Formula; Symmetry; Case; Theory; Result
rhombohedral ordered Mg1.5Zn0.5Pt3Si; R3m, #160; -; rev-vdW-DF2; density of states within about 0.4 eV of the Fermi level 0.257 states/eV per atom
trigonal IrGe4 (iridium germanide); P3_121, #152; substitutional Pt on the Ir site (Pt_Ir), on 1 of 6 sublattice sites; HSE06; density of states within about 0.4 eV of the Fermi level 0.161 states/eV per atom
orthorhombic dicalcium aluminate; Fmmm, #69; -; HSEsol; "calculated widest gap near the Fermi level 5.045 eV; calculated gap between filled and empty levels 5.045 eV"
Ba6Bi3O2; I4/mmm; neutral O interstitial, 33-atom cell, from the pure elements; PBEsol; formation energy -2.21 eV